r2SCAN+rVV10 gives MoOF4 adsorbed on a full inhibitor layer of bis(dimethylamino)dimethylsilane (bound by SiMe2(NMe2)2 + H* → SiC4H12N* + C2H7N; 1.8 per nm²) on amorphous Al2O3 film surface with an areal OH density of 7.2/nm² (1.11 nm² cell) (remark: one patch of a glass that a learned potential made; the slab has a lower form) a d_min(F_molecule–H_surface) of 2.10 angstrom, a d_min(O_molecule–H_surface) of 2.04 angstrom, a d_min(Mo_molecule–O_surface) of 2.04 angstrom, a vertical distance of the precursor's Mo above the undisturbed layer's highest heavy atom of -1.7 angstrom and a Bader net charge of the adsorbate of -0.33 e.